Simulation summary

GGA-PBEsol gives W8Cr (I4/mmm) a volume per atom of 15 Å^3/atom.